Simulation summary

Calculations on NbTaHfC3 (space group P3m1, #156) with TPSS (remark: doubtful: it includes the strain energy of another functional's geometry) yield a formation energy from the elements of -0.84 eV per atom.
With vdW-DF3-opt2, we obtain for Ga2Pd2Ge (space group P-3m1, #164) a formation energy from the elements of -0.37 eV per atom.
With r2SCAN meta-GGA, we obtain for Y4GaInN6 (space group Cm, #8) (remark: without LO-TO splitting) a top zone-centre optical mode of 650 1/cm.
Calculations on AgEuSF (space group P4/nmm, #129) with r2SCAN meta-GGA yield a minimum optical phonon frequency ω_min at the Γ point (imaginary modes negative) of 36.38 1/cm.